DFT results

Crystal; Symmetry; Method; Result
Sr2Rh4GaSb3; P-4m2; DFT (r2SCAN); "Vzz(Sr) 1.40 ×10²¹ V/m²; (Vxx − Vyy)/Vzz at the Sr site 0.21; Sr quadrupolar coupling magnitude 10.4 MHz; highest ν_NQR(Sr) 1.72 MHz; Vzz(Ga) -2.34 ×10²¹ V/m²; (Vxx − Vyy)/Vzz at the Ga site 0.00"
KTl2UI6; R3; hybrid DFT (HSE06); largest absolute integrated magnetization in any U atomic sphere 2.86 Bohr magnetons
Gd4ReBr4; P4/ncc; r2SCAN+rVV10; "energy above the ground-state hull 0.0 meV per atom; cohesive energy Ec 4.80 eV atom⁻¹; density ρ 7.15 g cm⁻³; formation energy E_f calculated with spin–orbit coupling (SOC) -1.340 eV atom⁻¹"
Ca8InGa2; C2/m; DFT (r2SCAN); E_form -0.37 eV atom⁻¹
Hf2TiNi3PdAs4; Pm; DFT (r2SCAN); "mean net atomic charge of Hf from Bader analysis 1.71 e; mean net atomic charge of Ti from Bader analysis 1.42 e; mean net atomic charge of Ni from Bader analysis -0.20 e; mean net atomic charge of Pd from Bader analysis -0.45 e; mean net atomic charge of As from Bader analysis -0.95 e"
SrMn4P2; Cmmm; DFT (r2SCAN); "Sr-4d N(EF) per eV per Sr atom 0.11; Mn-3d N(EF) per eV per Mn atom 0.50; P-3p N(EF) per eV per P atom 0.11"
In2GeIBrCl2; I4mm; r2SCAN+rVV10; "minimum Ge–Cl interatomic distance 2.57 Å; minimum Ge–Br interatomic distance 2.77 Å; minimum Ge–I interatomic distance 3.02 Å; minimum In–Br interatomic distance 3.09 Å; minimum In–Cl interatomic distance 3.31 Å"
PrCuAl; P-62m; DFT (r2SCAN); E_form -0.39 eV atom⁻¹